Calculated properties

the gas-phase silylation Ti(CH3)2Cp2 + SiH4 → Ti(SiH3)(CH3)Cp2 + CH4 by r²SCAN-D4//ωB97X-D3(BJ) (remark: not checked against measurements) => H(TS) − H(separated reactants) at 298 K on the singlet (S = 0) surface 101.2 kJ mol⁻¹
hydroxylated α-Al$_2$O$_3$(0001) slab carrying 15.3 bridging OH groups per square nanometer of surface, C atom (bonded to H and 2 C; one of 7 alike) of intact adsorbed MgCp2, 0.73 nm⁻² coverage by r²SCAN ΔSCF on r²SCAN+rVV10 geometries (remark: not checked against measurements; partly dissociated, with a bond stretched by over 18%) => C 1s core-level shift with respect to C bound to H, 2 C and Mg in gas-phase magnesocene -3.04 eV, ΔE$_{IS}$(C 1s) vs. C bonded to H, 2 C and Mg in gaseous MgCp2 -2.09 eV, screening contribution to the C 1s CLS with respect to C bonded to H, 2 C and Mg in MgCp2(g) -0.95 eV
HfO2 (Pca21), In on Hf's site, net spin 1 μB at charge 0 and 0 μB at charge -1 by HSE (remark: the same atoms are lower as another defect; such barriers missed their lab check, and real ones can be far lower) => ΔE$_b$ for electron capture, q = 0 (classical, from potential energy curves along the configuration coordinate) 1.91 eV
clean Y$_2$O$_3$(111) slab with the bixbyite structure, ligand transfer O* + Hhfac → O-H* + hfac*, which hands hfac to a top Y atom (originally bonded to 5 O), 1.94 nm² supercell by RPBE//r²SCAN+rVV10 (remark: not checked against measurements) => reaction energy with the separated reactants as the zero of energy -1.92 eV, reaction energy relative to the separated reactants, surface in its most stable configuration found -1.63 eV
ZrC (Fm-3m), Cr migration by the interstitial mechanism by r²SCAN => Q$_B$(Cr, TS) from Bader charge analysis 0.77 e, local magnetic moment on Cr in the transition state 0 μB, relaxation volume at the saddle point 18.9 Å³, shortest Cr-C interatomic distance at the saddle point 1.84 angstrom, shortest Cr-Zr interatomic distance at the saddle point 2.10 angstrom
amorphous 2:3:1 indium-gallium-zinc oxide, O atom (neighbours Ga at 1.84 Å (which has 4 O), Ga at 1.95 Å (4 O), In at 2.12 Å (6 O); 2.35 Å from the defect) at interstitial H (charge -1; as H on metal; nearest metals Zn at 1.6 Å, Ga at 1.7 Å, Ga at 3.2 Å, Ga at 3.5 Å and Zn at 3.6 Å) by HSE06 ΔSCF on r²SCAN geometries (remark: not checked against measurements; a learned potential made the glass; usually not the lowest form at this charge; without the cell's charged background, about 0.2 eV higher per unit of positive charge) => ΔE$_B$(O 1s) with respect to the pristine-film O average -0.47 eV
gas-phase insertion TaH3Cp2 + SiCl2 → TaH2(SiHCl2)Cp2 by r²SCAN-D4//ωB97X-D3(BJ) (remark: the same calculation in ωB97M-V missed its lab check on transition metals' reaction enthalpies) => H(products) − H(reactants) at 298 K -227.3 kJ mol⁻¹
[Ru(C$_3$H$_4$N$_2$)(H$_2$O)$_5$]²⁺ + C$_3$H$_4$N$_2$ ⇌ [Ru(C$_3$H$_4$N$_2$)$_2$(H$_2$O)$_4$]²⁺ + H$_2$O in water, ligand, in any protonation state: imidazole by ωB97M-V/SMD//B3LYP-D4 with no outer waters (remark: this method missed its lab check; the method's mean absolute error on like measurements is 9.3 log units) => log10 of the association constant at 25 °C 9.0, standard-state reaction Gibbs free energy (25 °C) -51.6 kJ mol⁻¹
β-Ga$_2$O$_3$ (010) surface without adsorbates, O atom (in CHO2; bonded to C, and to Ga of the surface; one of 2 alike) of reacted HCOOH (split into CHO2 (on Ga) and H (on O)), 0.73 nm⁻² coverage by PBEsol ΔSCF on r²SCAN+rVV10 geometries (remark: not checked against measurements; the surface is metastable, as it has a lower form; other products may be lower) => O 1s BE shift (reference: O attached to C in HCOOH vapor) -0.05 eV
silanol-terminated SiO$_2$ (α-cristobalite, (101) face) with 4.9 single ≡Si–OH sites per nm², C atom (in a molecule with no bond to the surface; bonded to 3 H and Si; one of 3 alike) of intact adsorbed SiMe3(OH), 0.61 nm⁻² coverage by r²SCAN ΔSCF on r²SCAN+rVV10 geometries (remark: not checked against measurements) => core-level C 1s binding-energy shift (relative to C bonded to 3 H and Si in gaseous SiMe3(OH)) 0.10 eV, initial-state part of the C 1s shift (relative to C bonded to 3 H and Si in gaseous SiMe3(OH)) 0.61 eV, final-state (screening) part of the C 1s shift (relative to C bonded to 3 H and Si in gaseous SiMe3(OH)) -0.51 eV
amorphous InZnO_x (In/Zn = 1/3), O atom (bonded to 3 In; to 4 In without the defect; 2.90 Å from the defect) at an O vacancy with one H 2.1 Å away (charge -1; as H on metal; the missing O was bonded to 2 In and 2 Zn; the metals nearest to the vacant site are Zn at 1.7 Å, In at 2.0 Å, Zn at 2.3 Å, In at 2.6 Å and Zn at 2.6 Å) by r²SCAN (remark: such values missed their lab check; a learned potential made the glass; it may ionize in a larger cell; metals trap two of the electrons, and in HSE06 such forms are almost never as stable as charge +1) => ¹⁷O NMR quadrupolar coupling parameter C_Q 4.35 MHz, quadrupolar asymmetry 0.67
HCOOH(ads) → CHOH(ads) + O(ads) on Ru(0001) at a C$_2$H$_5$ precoverage of 4.9 nm⁻², supercell area of 1.02 nm² by harmonic transition-state theory on rev-vdW-DF2 (remark: this method missed its lab check on clean surfaces' barriers; the layer has a lower arrangement that the search missed; the barrier may be too high, as the path starts above the reactants' lowest state; the search may have missed a lower arrangement of the layer) => log10 of the forward rate constant in s⁻¹ at 200 °C 0.0, log10 of the forward rate constant in s⁻¹ at 300 °C 2.1, log10 of the forward rate constant in s⁻¹ at 400 °C 3.6, log₁₀ of the reaction probability per gas-surface collision at 300 °C, without blocking by the layer -8.8